Simulation summary

Ge on Si's site next to interstitial Si in diamond cubic Si in Fd-3m (charge +1, spin 1/2, about Cs symmetry, nucleus: Si with 4 Si at 2.35 to 2.37 Å, 4.47 Å from the atom with the most spin) was studied in HSE06 (remark: this charge is never the stable one; the isotropic part lacks core polarization), where its isotropic hyperfine constant a(²⁹Si) equals -59.7 MHz and its axial component b of the ²⁹Si hyperfine tensor (A∥ = a + 2b) equals -2.28 MHz. Within r²SCAN on HSE06 geometries, Si-site P neighboring C-site O in 4H-silicon carbide (4H polytype, charge +2, spin 1/2, on the hexagonal site of C and the quasi-cubic site of Si, about Cs symmetry, nucleus: Si with 4 C at 1.87 to 1.92 Å, 3.09 Å from the atom with the most spin, mean of 2 alike) (remark: the isotropic part lacks core polarization) is found to have an isotropic hyperfine constant a(²⁹Si) of -12.8 MHz and an axial component b of the ²⁹Si hyperfine tensor (A∥ = a + 2b) of -1.09 MHz. Within HSE06, B on Si's site next to N on O's site in α-quartz SiO2 in P3221 (charge -1, spin 1/2, about C1 symmetry, nucleus: Si with 3 O at 1.63 Å and 1 N at 1.69 Å, 1.69 Å from the atom with the most spin) (remark: the isotropic part lacks core polarization) is found to have an isotropic hyperfine constant a(²⁹Si) of 45.4 MHz and an axial component b of the ²⁹Si hyperfine tensor (A∥ = a + 2b) of -2.12 MHz. Cr on Si's site in β-Si3N4 in P63/m (charge 0, spin 1, about Cs symmetry, nucleus: Si with 4 N at 1.73 Å, 3.04 Å from the atom with the most spin) was studied in PBEsol on HSE06 geometries (remark: the isotropic part lacks core polarization), where its isotropic hyperfine constant a(²⁹Si) equals -6.62 MHz and its axial component b of the ²⁹Si hyperfine tensor (A∥ = a + 2b) equals -0.84 MHz.